Q: What does HSE give for As$_{2}$MnO$_{6}$ (space group P$\bar{3}$1m)?
A: The theoretical minimum direct band gap is 3.76 eV.

Q: What does r2SCAN+rVV10 give for In$_{2}$Se$_{4}$Te (space group C2/m)?
A: The theoretical minimum direct band gap is 1.35 eV.

Task: estimate the r²SCAN result for Si$_{19}$Te$_{8}$ (space group R3c).
Answer: theoretical minimum direct band gap 1.14 eV

Q: What does HSE give for BaO$_{12}$Sc$_{2}$Se$_{4}$ (space group P$\bar{1}$)?
A: The theoretical minimum direct band gap is 5.65 eV and the theoretical SOC-corrected band gap is 5.63 eV.

Task: estimate the HSE result for Li$_{2}$N$_{2}$Zr (space group P$\bar{3}$m1).
Answer: theoretical minimum direct band gap 3.54 eV and theoretical SOC-corrected band gap 2.76 eV

Task: estimate the HSE result for O$_{5}$Pb$_{3}$Si (space group P2$_{1}$).
Answer: theoretical minimum direct band gap 3.31 eV, theoretical SOC-corrected band gap 2.99 eV, theoretical density 7.92 g cm⁻³ and energy relative to the most stable decomposition products 13 meV atom⁻¹

Task: estimate the HSE result for HgLi$_{2}$Se$_{4}$Sn (space group Pc).
Answer: theoretical minimum direct band gap 2.18 eV
Experiment gives HgLi2Se4Sn (Pmn21) a band gap of 1.93 eV (single crystal).

Task: estimate the HSE result for In$_{2}$O$_{6}$SnZn (space group R3).
Answer: theoretical minimum direct band gap 3.07 eV, theoretical density 7.03 g cm⁻³ and energy relative to the most stable decomposition products 45 meV atom⁻¹